Calculated properties

product complex of the gas-phase protolysis Ni(CH2CHCH2)Cp + HN(CH3)2 → Ni(N(CH3)2)Cp + CH3CHCH2, 2S+1 = 1 | ωB97X-D3(BJ) | Ni–C distance (bond broken in the reaction): 2.03 angstrom | nickel-carbon bond order from Mayer analysis for the bond that the reaction breaks: 1.17 | H–N distance (bond broken in the reaction): 2.47 angstrom | hydrogen-nitrogen bond order from Mayer analysis for the bond that the reaction breaks: 0.00 | d(Ni–N) for the bond formed by the reaction: 1.87 angstrom | Mayer bond order of the new Ni–N bond made by the reaction: 0.79